PBEsol gives RuSi (ruthenium monosilicide) (space group Fm-3m, #225) (at 4.5 GPa) (remark: doubtful: it includes the strain energy of another functional's geometry) a relative enthalpy ΔH vs. the P213 polymorph of 777.4 meV atom⁻¹.